Relaxed structures from a DFT study of a neutral In atom on Si's site in clean Si(001)-2×1, calculated in a cell of four dimers

They can include metastable forms and reference structures, such as a clean host or a free molecule. Learned potentials proposed many of the starting structures, and made any amorphous part.

A slab (H16InSi111, net moment 1 μB), relaxed in r2SCAN+rVV10 with the first 32 atoms held:
128
Lattice="10.8716 0 0 0 10.8716 0 0 0 32.5" pbc="T T F"
H 3.276 0.558 6
H 8.711 0.558 6
H 4.878 2.16 6
H 10.314 2.16 6
H 0.558 3.276 6
H 5.994 3.276 6
H 2.16 4.878 6
H 7.596 4.878 6
H 3.276 5.994 6
H 8.711 5.994 6
H 4.878 7.596 6
H 10.314 7.596 6
H 0.558 8.711 6
H 5.994 8.711 6
H 2.16 10.314 6
H 7.596 10.314 6
Si 4.077 1.359 6.968
Si 9.513 1.359 6.968
Si 1.359 4.077 6.968
Si 6.795 4.077 6.968
Si 4.077 6.795 6.968
Si 9.513 6.795 6.968
Si 1.359 9.513 6.968
Si 6.795 9.513 6.968
Si 0 0 8.327
Si 5.436 0 8.327
Si 2.718 2.718 8.327
Si 8.154 2.718 8.327
Si 0 5.436 8.327
Si 5.436 5.436 8.327
Si 2.718 8.154 8.327
Si 8.154 8.154 8.327
Si 1.359 1.359 9.679
Si 6.794 1.36 9.688
Si 4.077 4.077 9.688
Si 9.514 4.076 9.679
Si 1.358 6.795 9.688
Si 6.794 6.794 9.68
Si 4.077 9.513 9.679
Si 9.512 9.513 9.688
Si 2.718 0 11.034
Si 8.153 0 11.049
Si 0.001 2.717 11.034
Si 2.718 5.436 11.049
Si 8.155 5.435 11.031
Si 5.435 8.154 11.034
Si 5.436 2.718 11.05
Si -0.001 8.154 11.05
Si 4.07 1.352 12.401
Si 9.519 1.365 12.399
Si 1.354 4.07 12.399
Si 6.805 4.083 12.399
Si 4.082 6.802 12.4
Si 9.505 6.787 12.399
Si 1.365 9.52 12.401
Si 6.787 9.507 12.399
Si 0.01 0.013 13.759
Si 2.712 2.711 13.759
Si 8.162 2.723 13.759
Si 10.859 5.422 13.756
Si 5.453 5.451 13.754
Si 8.143 8.145 13.757
Si 2.724 8.162 13.76
Si 5.424 10.86 13.76
Si 1.357 1.366 15.146
Si 6.795 1.352 15.091
Si 4.093 4.078 15.08
Si 9.509 4.074 15.145
Si 1.354 6.79 15.087
Si 6.793 6.802 15.149
Si 4.074 9.51 15.148
Si 9.512 9.512 15.084
Si 5.445 2.72 16.437
Si 2.732 5.436 16.418
Si 10.862 8.149 16.433
Si 8.152 10.861 16.438
Si 2.715 0.003 16.511
Si 10.868 2.721 16.521
Si 8.151 5.437 16.513
Si 5.433 8.158 16.528
Si 9.473 1.326 17.833
Si 4.109 1.391 17.826
Si 1.406 4.116 17.816
Si 6.772 4.052 17.841
Si 4.04 6.762 17.839
Si 9.531 6.823 17.837
Si 1.32 9.484 17.821
Si 6.822 9.544 17.853
Si 5.483 0.07 19.204
Si 2.752 2.749 19.181
Si 8.135 2.695 19.2
Si 5.381 5.378 19.199
Si 0.078 5.503 19.167
Si 2.671 8.129 19.188
Si 8.168 8.162 19.216
Si 10.811 10.81 19.186
Si 1.38 1.31 20.404
Si 9.638 4.038 20.372
Si 6.719 6.803 20.45
Si 4.074 9.527 20.417
Si 6.795 1.407 20.686
Si 4.05 4.067 20.669
Si 1.352 6.83 20.678
Si 9.477 9.502 20.667
Si 0.044 2.661 21.709
Si 5.395 8.18 21.749
Si 2.725 10.86 21.751
In 8.238 5.384 21.994
Si 8.128 0.003 22.052
Si 5.372 2.709 22.111
Si 2.72 5.469 22.053
Si 0.017 8.225 22.096
Si 9.61 1.431 23.223
Si 1.25 4.04 23.243
Si 4.043 1.172 23.31
Si 4.179 6.864 23.311
Si 6.631 9.485 23.265
Si 1.328 9.759 23.313
Si 6.498 4.127 23.642
Si 9.649 6.991 23.692
Si 1.983 1.985 24.047
Si 3.373 8.924 24.037
Si 8.572 3.352 24.098
Si 7.483 7.48 24.123
Si 10.294 4.907 24.445
Si 0.338 0.504 24.755
Si 5.005 10.419 24.759
Si 5.771 5.997 24.878

A slab (H16InSi111, net moment 1 μB), relaxed in r2SCAN+rVV10 with the first 32 atoms held:
128
Lattice="10.8716 0 0 0 10.8716 0 0 0 32.5" pbc="T T F"
H 3.276 0.558 6
H 8.711 0.558 6
H 4.878 2.16 6
H 10.314 2.16 6
H 0.558 3.276 6
H 5.994 3.276 6
H 2.16 4.878 6
H 7.596 4.878 6
H 3.276 5.994 6
H 8.711 5.994 6
H 4.878 7.596 6
H 10.314 7.596 6
H 0.558 8.711 6
H 5.994 8.711 6
H 2.16 10.314 6
H 7.596 10.314 6
Si 4.077 1.359 6.968
Si 9.513 1.359 6.968
Si 1.359 4.077 6.968
Si 6.795 4.077 6.968
Si 4.077 6.795 6.968
Si 9.513 6.795 6.968
Si 1.359 9.513 6.968
Si 6.795 9.513 6.968
Si 0 0 8.327
Si 5.436 0 8.327
Si 2.718 2.718 8.327
Si 8.154 2.718 8.327
Si 0 5.436 8.327
Si 5.436 5.436 8.327
Si 2.718 8.154 8.327
Si 8.154 8.154 8.327
Si 1.359 1.359 9.682
Si 6.794 1.359 9.687
Si 4.077 4.077 9.681
Si 9.512 4.077 9.683
Si 1.359 6.794 9.687
Si 6.795 6.795 9.682
Si 4.076 9.513 9.683
Si 9.513 9.513 9.685
Si 2.716 0 11.04
Si 8.155 -0.001 11.046
Si 0 2.717 11.038
Si 5.433 2.722 11.042
Si 2.722 5.432 11.042
Si 8.153 5.436 11.039
Si -0.001 8.154 11.047
Si 5.437 8.154 11.038
Si 4.071 1.362 12.397
Si 9.516 1.361 12.402
Si 1.362 4.071 12.396
Si 6.793 4.083 12.399
Si 4.084 6.792 12.397
Si 9.509 6.792 12.402
Si 1.361 9.516 12.403
Si 6.792 9.509 12.401
Si 0.001 0.003 13.767
Si 5.432 0.007 13.75
Si 2.708 2.709 13.766
Si 8.154 2.726 13.752
Si 0.007 5.431 13.75
Si 5.441 5.442 13.768
Si 8.144 8.145 13.764
Si 2.728 8.153 13.751
Si 1.354 1.353 15.146
Si 6.795 1.365 15.103
Si 4.073 4.076 15.106
Si 9.519 4.078 15.11
Si 1.366 6.794 15.102
Si 6.796 6.794 15.15
Si 4.081 9.516 15.109
Si 9.505 9.508 15.11
Si 8.145 0.001 16.462
Si 5.435 2.72 16.457
Si 10.849 2.719 16.493
Si 2.717 5.437 16.462
Si 8.183 5.431 16.492
Si 0.002 8.149 16.456
Si 5.433 8.183 16.493
Si 2.721 10.845 16.49
Si 9.489 1.331 17.85
Si 4.087 1.353 17.813
Si 1.358 4.081 17.82
Si 6.804 4.065 17.815
Si 4.07 6.804 17.817
Si 1.336 9.484 17.848
Si 9.543 6.814 17.853
Si 6.815 9.536 17.863
Si 2.705 2.694 19.122
Si 5.5 5.498 19.11
Si 5.443 0.033 19.219
Si 8.1 2.664 19.206
Si 0.032 5.448 19.213
Si 2.666 8.101 19.212
Si 8.228 8.217 19.224
Si 10.835 10.829 19.22
Si 1.356 1.362 20.442
Si 9.479 4.068 20.461
Si 6.828 6.838 20.451
Si 4.046 9.498 20.474
Si 6.798 1.32 20.685
In 4.116 4.102 20.702
Si 1.328 6.789 20.686
Si 9.54 9.524 20.696
Si 2.694 0.024 21.823
Si 0.002 2.721 21.783
Si 8.133 5.428 21.809
Si 5.42 8.151 21.8
Si 10.864 8.137 22.084
Si 8.15 10.848 22.073
Si 5.573 2.65 22.189
Si 2.659 5.557 22.183
Si 4.073 1.283 23.344
Si 9.501 1.5 23.311
Si 1.294 4.045 23.322
Si 9.363 6.775 23.347
Si 6.797 9.345 23.342
Si 7.013 4.034 23.413
Si 4.097 6.958 23.389
Si 1.548 9.424 23.358
Si 0.605 0.54 24.05
Si 6.163 6.099 24.086
Si 10.112 4.719 24.155
Si 4.751 10.095 24.165
Si 2.199 2.179 24.409
Si 7.712 7.695 24.783
Si 8.621 3.098 24.872
Si 3.176 8.553 24.874

A slab (H16InSi111), relaxed in r2SCAN+rVV10 with the first 32 atoms held:
128
Lattice="10.8716 0 0 0 10.8716 0 0 0 32.5" pbc="T T F"
H 3.276 0.558 6
H 8.711 0.558 6
H 4.878 2.16 6
H 10.314 2.16 6
H 0.558 3.276 6
H 5.994 3.276 6
H 2.16 4.878 6
H 7.596 4.878 6
H 3.276 5.994 6
H 8.711 5.994 6
H 4.878 7.596 6
H 10.314 7.596 6
H 0.558 8.711 6
H 5.994 8.711 6
H 2.16 10.314 6
H 7.596 10.314 6
Si 4.077 1.359 6.968
Si 9.513 1.359 6.968
Si 1.359 4.077 6.968
Si 6.795 4.077 6.968
Si 4.077 6.795 6.968
Si 9.513 6.795 6.968
Si 1.359 9.513 6.968
Si 6.795 9.513 6.968
Si 0 0 8.327
Si 5.436 0 8.327
Si 2.718 2.718 8.327
Si 8.154 2.718 8.327
Si 0 5.436 8.327
Si 5.436 5.436 8.327
Si 2.718 8.154 8.327
Si 8.154 8.154 8.327
Si 1.359 1.359 9.681
Si 6.794 1.36 9.687
Si 4.077 4.077 9.681
Si 9.513 4.077 9.682
Si 1.36 6.794 9.687
Si 6.795 6.795 9.681
Si 4.077 9.513 9.682
Si 9.512 9.513 9.685
Si 2.717 0 11.039
Si 8.154 -0.001 11.048
Si 0 2.717 11.039
Si 5.432 2.722 11.044
Si 2.722 5.432 11.044
Si 8.154 5.437 11.039
Si -0.001 8.155 11.048
Si 5.437 8.154 11.039
Si 4.07 1.361 12.398
Si 9.516 1.362 12.402
Si 1.361 4.07 12.398
Si 6.793 4.084 12.397
Si 4.084 6.793 12.397
Si 9.509 6.792 12.402
Si 1.362 9.516 12.402
Si 6.792 9.509 12.403
Si 0.008 0.008 13.767
Si 5.426 0 13.754
Si 2.711 2.711 13.769
Si 8.148 2.723 13.753
Si 0 5.427 13.754
Si 5.448 5.448 13.769
Si 2.723 8.148 13.753
Si 8.15 8.15 13.768
Si 6.79 1.359 15.102
Si 4.08 4.08 15.102
Si 9.509 4.075 15.113
Si 1.359 6.79 15.102
Si 4.074 9.508 15.113
Si 9.516 9.516 15.11
Si 1.357 1.357 15.152
Si 6.802 6.802 15.152
Si 8.151 0.004 16.462
Si 5.434 2.72 16.46
Si 10.843 2.72 16.5
Si 2.72 5.435 16.46
Si 8.182 5.434 16.501
Si 0.005 8.151 16.463
Si 5.434 8.182 16.502
Si 2.72 10.843 16.5
Si 4.089 1.354 17.814
Si 1.354 4.09 17.814
Si 6.798 4.066 17.818
Si 4.065 6.798 17.819
Si 9.482 1.334 17.86
Si 9.545 6.819 17.859
Si 1.335 9.482 17.861
Si 6.82 9.545 17.859
Si 2.653 2.653 19.119
Si 5.458 5.458 19.13
Si 5.481 0.063 19.221
Si 8.124 2.706 19.223
Si 0.064 5.482 19.221
Si 2.705 8.125 19.225
Si 8.19 8.19 19.228
Si 10.802 10.803 19.234
Si 1.32 1.32 20.458
Si 9.535 4.097 20.468
Si 6.794 6.794 20.457
Si 4.098 9.535 20.47
Si 6.811 1.382 20.699
In 4.048 4.045 20.7
Si 1.382 6.811 20.699
Si 9.491 9.491 20.697
Si 2.731 0.013 21.808
Si 0.011 2.731 21.806
Si 8.144 5.425 21.801
Si 5.427 8.144 21.804
Si 8.153 -0.001 22.116
Si 10.868 8.153 22.115
Si 5.525 2.626 22.27
Si 2.627 5.522 22.266
Si 9.668 1.379 23.345
Si 9.512 6.622 23.35
Si 1.377 9.666 23.344
Si 4.084 1.167 23.414
Si 1.164 4.085 23.41
Si 6.832 4.219 23.394
Si 4.219 6.826 23.393
Si 6.623 9.513 23.354
Si 2.011 2.012 24.116
Si 7.448 7.449 24.074
Si 3.434 8.884 24.149
Si 8.89 3.438 24.157
Si 0.44 0.439 24.796
Si 5.893 5.891 24.821
Si 10.422 5.019 24.884
Si 5.011 10.417 24.882

A slab (H16InSi111, net moment 2 μB), relaxed in r2SCAN+rVV10 with the first 32 atoms held:
128
Lattice="10.8716 0 0 0 10.8716 0 0 0 32.5" pbc="T T F"
H 3.276 0.558 6
H 8.711 0.558 6
H 4.878 2.16 6
H 10.314 2.16 6
H 0.558 3.276 6
H 5.994 3.276 6
H 2.16 4.878 6
H 7.596 4.878 6
H 3.276 5.994 6
H 8.711 5.994 6
H 4.878 7.596 6
H 10.314 7.596 6
H 0.558 8.711 6
H 5.994 8.711 6
H 2.16 10.314 6
H 7.596 10.314 6
Si 4.077 1.359 6.968
Si 9.513 1.359 6.968
Si 1.359 4.077 6.968
Si 6.795 4.077 6.968
Si 4.077 6.795 6.968
Si 9.513 6.795 6.968
Si 1.359 9.513 6.968
Si 6.795 9.513 6.968
Si 0 0 8.327
Si 5.436 0 8.327
Si 2.718 2.718 8.327
Si 8.154 2.718 8.327
Si 0 5.436 8.327
Si 5.436 5.436 8.327
Si 2.718 8.154 8.327
Si 8.154 8.154 8.327
Si 1.359 1.359 9.679
Si 6.795 1.359 9.688
Si 4.077 4.077 9.687
Si 9.512 4.077 9.681
Si 1.359 6.795 9.688
Si 6.795 6.795 9.678
Si 4.077 9.512 9.681
Si 9.513 9.513 9.688
Si 2.717 0 11.034
Si 8.154 0 11.049
Si 0 2.717 11.034
Si 5.435 2.718 11.049
Si 2.718 5.435 11.049
Si 8.153 5.438 11.034
Si 0 8.154 11.049
Si 5.438 8.153 11.034
Si 4.069 1.352 12.4
Si 9.519 1.366 12.401
Si 1.352 4.069 12.4
Si 6.798 4.086 12.398
Si 4.086 6.798 12.398
Si 9.505 6.791 12.399
Si 1.366 9.519 12.401
Si 6.791 9.505 12.4
Si 0.006 0.006 13.76
Si 2.708 2.708 13.76
Si 8.163 2.735 13.754
Si 5.441 5.441 13.764
Si 10.862 5.428 13.754
Si 8.143 8.143 13.763
Si 2.735 8.163 13.754
Si 5.428 10.862 13.754
Si 1.357 1.357 15.143
Si 6.793 1.366 15.078
Si 4.073 4.073 15.099
Si 9.507 4.088 15.144
Si 1.366 6.794 15.078
Si 6.792 6.792 15.149
Si 4.088 9.507 15.144
Si 9.511 9.511 15.096
Si 8.142 0.008 16.428
Si 5.442 2.716 16.441
Si 2.715 5.442 16.441
Si 0.008 8.142 16.428
Si 10.865 2.724 16.503
Si 8.148 5.44 16.528
Si 5.44 8.147 16.528
Si 2.724 10.865 16.503
Si 9.472 1.343 17.819
Si 4.108 1.375 17.828
Si 1.376 4.108 17.828
Si 4.056 6.753 17.85
Si 9.54 6.834 17.838
Si 1.343 9.472 17.819
Si 6.834 9.54 17.838
Si 6.754 4.056 17.85
Si 10.853 10.853 19.141
Si 5.47 0.019 19.196
Si 2.749 2.749 19.167
Si 8.092 2.669 19.199
Si 5.366 5.367 19.219
Si 0.019 5.47 19.197
Si 2.669 8.092 19.199
Si 8.279 8.279 19.187
Si 1.354 1.355 20.373
Si 9.534 4.024 20.437
Si 4.023 9.534 20.436
Si 4.055 4.055 20.625
Si 9.576 9.576 20.628
Si 6.779 1.336 20.667
Si 1.336 6.778 20.667
In 6.841 6.844 20.712
Si 2.674 0.04 21.708
Si 0.039 2.674 21.709
Si 5.402 2.702 22.026
Si 2.703 5.4 22.026
Si 10.861 8.175 22.043
Si 8.176 10.861 22.043
Si 8.428 5.19 22.106
Si 5.187 8.431 22.107
Si 3.903 1.331 23.226
Si 1.332 3.902 23.227
Si 9.559 1.473 23.252
Si 1.474 9.559 23.251
Si 6.812 4.034 23.394
Si 4.036 6.809 23.393
Si 9.399 6.927 23.453
Si 6.929 9.397 23.453
Si 0.746 0.745 24.006
Si 10.249 4.891 24.021
Si 6.165 6.164 23.983
Si 4.893 10.248 24.02
Si 8.672 3.219 24.569
Si 3.221 8.67 24.567
Si 2.307 2.305 24.748
Si 7.699 7.697 24.9

A slab (H16InSi111, net moment 2 μB), relaxed in r2SCAN+rVV10 with the first 32 atoms held:
128
Lattice="10.8716 0 0 0 10.8716 0 0 0 32.5" pbc="T T F"
H 3.276 0.558 6
H 8.711 0.558 6
H 4.878 2.16 6
H 10.314 2.16 6
H 0.558 3.276 6
H 5.994 3.276 6
H 2.16 4.878 6
H 7.596 4.878 6
H 3.276 5.994 6
H 8.711 5.994 6
H 4.878 7.596 6
H 10.314 7.596 6
H 0.558 8.711 6
H 5.994 8.711 6
H 2.16 10.314 6
H 7.596 10.314 6
Si 4.077 1.359 6.968
Si 9.513 1.359 6.968
Si 1.359 4.077 6.968
Si 6.795 4.077 6.968
Si 4.077 6.795 6.968
Si 9.513 6.795 6.968
Si 1.359 9.513 6.968
Si 6.795 9.513 6.968
Si 0 0 8.327
Si 5.436 0 8.327
Si 2.718 2.718 8.327
Si 8.154 2.718 8.327
Si 0 5.436 8.327
Si 5.436 5.436 8.327
Si 2.718 8.154 8.327
Si 8.154 8.154 8.327
Si 1.359 1.359 9.679
Si 6.795 1.359 9.688
Si 4.076 4.076 9.688
Si 9.512 4.077 9.681
Si 1.359 6.795 9.688
Si 6.794 6.794 9.678
Si 4.077 9.512 9.681
Si 9.513 9.513 9.687
Si 2.718 0.001 11.034
Si 8.155 0 11.049
Si 0.001 2.718 11.034
Si 5.435 2.718 11.049
Si 2.718 5.435 11.049
Si 8.152 5.437 11.034
Si 0 8.155 11.049
Si 5.437 8.152 11.034
Si 4.071 1.352 12.401
Si 9.52 1.366 12.4
Si 1.352 4.071 12.401
Si 6.798 4.084 12.399
Si 4.084 6.798 12.4
Si 9.504 6.792 12.398
Si 1.366 9.52 12.4
Si 6.792 9.504 12.398
Si 0.01 0.01 13.76
Si 2.712 2.711 13.76
Si 8.161 2.728 13.754
Si 5.446 5.446 13.763
Si 10.855 5.426 13.754
Si 8.148 8.148 13.764
Si 2.728 8.161 13.755
Si 5.426 10.855 13.754
Si 1.361 1.361 15.143
Si 6.796 1.352 15.078
Si 4.078 4.078 15.096
Si 9.502 4.083 15.144
Si 1.352 6.796 15.078
Si 6.798 6.798 15.149
Si 4.083 9.501 15.144
Si 9.517 9.517 15.099
Si 8.148 0.002 16.441
Si 5.448 2.71 16.428
Si 2.71 5.448 16.428
Si 0.002 8.148 16.441
Si 10.865 2.725 16.503
Si 8.15 5.442 16.528
Si 5.442 8.15 16.528
Si 2.725 10.865 16.503
Si 9.481 1.342 17.828
Si 4.117 1.375 17.819
Si 6.756 4.05 17.838
Si 1.375 4.117 17.819
Si 4.05 6.755 17.838
Si 1.342 9.481 17.828
Si 6.836 9.533 17.85
Si 9.533 6.836 17.85
Si 2.737 2.737 19.141
Si 5.498 0.049 19.199
Si 8.12 2.698 19.196
Si 5.31 5.31 19.187
Si 0.049 5.497 19.199
Si 2.699 8.119 19.196
Si 8.224 8.224 19.219
Si 10.841 10.84 19.167
Si 1.363 1.364 20.374
Si 9.566 4.056 20.437
Si 4.055 9.566 20.436
Si 4.014 4.013 20.629
Si 9.535 9.534 20.625
Si 6.811 1.382 20.667
In 6.745 6.749 20.71
Si 1.382 6.81 20.668
Si 2.678 0.043 21.708
Si 0.043 2.679 21.709
Si 8.189 0.015 22.027
Si 5.414 2.728 22.044
Si 2.729 5.414 22.044
Si 0.015 8.188 22.027
Si 8.398 5.162 22.103
Si 5.159 8.402 22.106
Si 9.688 1.386 23.228
Si 1.387 9.686 23.227
Si 4.031 1.244 23.251
Si 1.245 4.03 23.252
Si 9.555 6.777 23.392
Si 6.78 9.554 23.392
Si 6.663 4.19 23.453
Si 4.192 6.661 23.453
Si 1.973 1.972 24.006
Si 8.7 3.341 24.02
Si 7.426 7.424 23.982
Si 3.342 8.698 24.02
Si 10.371 4.918 24.569
Si 4.919 10.369 24.567
Si 0.413 0.412 24.747
Si 5.893 5.891 24.898

A slab (H16InSi111, net moment 1 μB), relaxed in r2SCAN+rVV10 with the first 32 atoms held:
128
Lattice="10.8716 0 0 0 10.8716 0 0 0 32.5" pbc="T T F"
H 3.276 0.558 6
H 8.711 0.558 6
H 4.878 2.16 6
H 10.314 2.16 6
H 0.558 3.276 6
H 5.994 3.276 6
H 2.16 4.878 6
H 7.596 4.878 6
H 3.276 5.994 6
H 8.711 5.994 6
H 4.878 7.596 6
H 10.314 7.596 6
H 0.558 8.711 6
H 5.994 8.711 6
H 2.16 10.314 6
H 7.596 10.314 6
Si 4.077 1.359 6.968
Si 9.513 1.359 6.968
Si 1.359 4.077 6.968
Si 6.795 4.077 6.968
Si 4.077 6.795 6.968
Si 9.513 6.795 6.968
Si 1.359 9.513 6.968
Si 6.795 9.513 6.968
Si 0 0 8.327
Si 5.436 0 8.327
Si 2.718 2.718 8.327
Si 8.154 2.718 8.327
Si 0 5.436 8.327
Si 5.436 5.436 8.327
Si 2.718 8.154 8.327
Si 8.154 8.154 8.327
Si 1.358 1.357 9.682
Si 6.794 1.363 9.687
Si 4.082 4.075 9.686
Si 9.508 4.079 9.679
Si 1.36 6.796 9.689
Si 6.796 6.79 9.679
Si 4.076 9.512 9.682
Si 9.514 9.513 9.69
Si 8.156 0.009 11.043
Si 10.863 2.716 11.03
Si 2.728 5.438 11.043
Si 8.154 5.436 11.042
Si 5.434 8.145 11.03
Si 2.716 10.869 11.041
Si 5.434 2.716 11.056
Si 0.001 8.155 11.055
Si 4.068 1.35 12.412
Si 9.517 1.367 12.411
Si 1.355 4.072 12.373
Si 6.8 4.081 12.41
Si 4.085 6.799 12.41
Si 9.508 6.792 12.41
Si 1.365 9.518 12.417
Si 6.79 9.508 12.376
Si 2.684 2.712 13.748
Si 0.013 5.421 13.743
Si 8.144 8.172 13.747
Si 5.425 10.835 13.749
Si 0.009 0.013 13.777
Si 8.159 2.726 13.775
Si 5.45 5.445 13.773
Si 2.727 8.157 13.778
Si 6.785 1.327 15.082
Si 4.051 4.073 15.08
Si 9.541 4.084 15.13
Si 1.357 6.787 15.111
Si 6.808 6.825 15.132
Si 9.512 9.519 15.114
Si 1.358 1.364 15.169
Si 4.078 9.506 15.169
Si 5.341 2.626 16.361
Si 8.241 5.519 16.438
Si 8.144 -0.001 16.469
Si 10.861 2.718 16.543
Si 2.715 5.426 16.465
Si 5.437 8.142 16.543
Si 0.012 8.165 16.465
Si 2.708 10.861 16.545
Si 9.494 1.31 17.873
Si 4.091 1.372 17.872
Si 1.382 4.098 17.864
In 6.775 4.052 17.897
Si 4.025 6.775 17.87
Si 9.559 6.839 17.861
Si 1.331 9.484 17.876
Si 6.818 9.533 17.865
Si 5.5 0.052 19.23
Si 2.733 2.741 19.233
Si 0.053 5.481 19.227
Si 2.681 8.13 19.242
Si 8.161 8.161 19.229
Si 10.807 10.795 19.237
Si 8.227 2.583 19.372
Si 5.247 5.455 19.36
Si 1.332 1.33 20.472
Si 9.583 4.077 20.521
Si 6.757 6.782 20.507
Si 4.114 9.517 20.473
Si 1.367 6.801 20.716
Si 9.468 9.477 20.714
Si 6.816 1.329 20.759
Si 3.994 4.055 20.764
Si 8.147 5.41 21.806
Si 2.717 10.852 21.785
Si 0.041 2.701 21.875
Si 5.444 8.17 21.865
Si 5.418 2.705 22.115
Si 10.85 8.137 22.114
Si 2.67 5.427 22.173
Si 8.136 10.83 22.168
Si 4.024 1.211 23.334
Si 6.791 4.205 23.345
Si 1.356 9.656 23.328
Si 9.665 1.33 23.38
Si 9.464 6.639 23.356
Si 4.223 6.779 23.379
Si 6.618 9.523 23.443
Si 1.174 4.107 23.463
Si 1.974 2.035 24.116
Si 8.841 3.388 24.106
Si 7.407 7.445 24.125
Si 3.408 8.842 24.094
Si 0.445 0.407 24.829
Si 5.869 5.839 24.82
Si 4.925 10.454 24.831
Si 10.349 5.001 24.854

A slab (H16InSi111), relaxed in r2SCAN+rVV10 with the first 32 atoms held:
128
Lattice="10.8716 0 0 0 10.8716 0 0 0 32.5" pbc="T T F"
H 3.276 0.558 6
H 8.711 0.558 6
H 4.878 2.16 6
H 10.314 2.16 6
H 0.558 3.276 6
H 5.994 3.276 6
H 2.16 4.878 6
H 7.596 4.878 6
H 3.276 5.994 6
H 8.711 5.994 6
H 4.878 7.596 6
H 10.314 7.596 6
H 0.558 8.711 6
H 5.994 8.711 6
H 2.16 10.314 6
H 7.596 10.314 6
Si 4.077 1.359 6.968
Si 9.513 1.359 6.968
Si 1.359 4.077 6.968
Si 6.795 4.077 6.968
Si 4.077 6.795 6.968
Si 9.513 6.795 6.968
Si 1.359 9.513 6.968
Si 6.795 9.513 6.968
Si 0 0 8.327
Si 5.436 0 8.327
Si 2.718 2.718 8.327
Si 8.154 2.718 8.327
Si 0 5.436 8.327
Si 5.436 5.436 8.327
Si 2.718 8.154 8.327
Si 8.154 8.154 8.327
Si 6.798 1.34 9.679
Si 1.359 1.359 9.69
Si 4.077 4.077 9.691
Si 9.532 4.073 9.67
Si 1.34 6.798 9.679
Si 6.795 6.795 9.683
Si 4.073 9.532 9.67
Si 9.512 9.512 9.697
Si 5.438 2.69 11.039
Si 2.69 5.438 11.04
Si 8.182 5.433 11.025
Si 5.433 8.182 11.025
Si 2.72 0.002 11.06
Si 0.002 2.72 11.06
Si 10.868 8.151 11.075
Si 8.151 10.868 11.075
Si 6.884 3.998 12.304
Si 3.998 6.884 12.304
Si 4.07 1.357 12.431
Si 9.526 1.357 12.426
Si 1.357 4.07 12.431
Si 9.501 6.789 12.433
Si 1.357 9.526 12.426
Si 6.789 9.501 12.433
Si 0.012 0.012 13.811
Si 2.685 2.685 13.81
Si 8.164 2.72 13.802
Si 10.86 5.424 13.791
In 5.455 5.455 13.833
Si 2.72 8.164 13.802
Si 8.172 8.172 13.813
Si 5.425 10.86 13.791
Si 6.78 1.36 15.134
Si 1.36 6.78 15.133
Si 9.529 9.529 15.135
Si 1.35 1.349 15.189
Si 3.986 3.986 15.223
Si 9.506 4.085 15.187
Si 4.086 9.506 15.186
Si 6.897 6.897 15.291
Si 8.149 0.004 16.491
Si 5.419 2.688 16.526
Si 2.688 5.419 16.526
Si 0.004 8.148 16.491
Si 10.868 2.725 16.567
Si 8.189 5.452 16.606
Si 5.452 8.189 16.606
Si 2.725 10.868 16.567
Si 9.481 1.336 17.886
Si 4.11 1.36 17.925
Si 1.36 4.11 17.925
Si 6.765 4.052 17.883
Si 4.052 6.765 17.883
Si 9.572 6.819 17.924
Si 1.337 9.48 17.886
Si 6.82 9.571 17.924
Si 10.813 10.812 19.246
Si 5.498 0.062 19.302
Si 2.737 2.738 19.261
Si 8.127 2.7 19.257
Si 5.377 5.377 19.251
Si 0.062 5.497 19.303
Si 2.699 8.127 19.258
Si 8.182 8.181 19.26
Si 1.332 1.333 20.495
Si 9.523 4.099 20.511
Si 6.772 6.772 20.491
Si 4.099 9.523 20.511
Si 4.055 4.058 20.731
Si 9.497 9.494 20.732
Si 6.822 1.395 20.751
Si 1.395 6.821 20.753
Si 10.868 2.714 21.834
Si 8.141 5.435 21.84
Si 5.436 8.142 21.84
Si 2.715 10.87 21.833
Si 8.162 0.002 22.142
Si 5.436 2.73 22.145
Si 2.729 5.437 22.15
Si 0.003 8.16 22.147
Si 4.074 1.21 23.372
Si 9.673 1.359 23.386
Si 1.205 4.075 23.375
Si 6.79 4.239 23.393
Si 9.506 6.643 23.376
Si 4.239 6.793 23.395
Si 6.647 9.506 23.374
Si 1.365 9.671 23.386
Si 2.017 2.018 24.114
Si 8.85 3.416 24.115
Si 7.445 7.445 24.12
Si 3.43 8.861 24.111
Si 0.453 0.45 24.844
Si 10.42 4.987 24.825
Si 4.999 10.433 24.823
Si 5.879 5.879 24.863
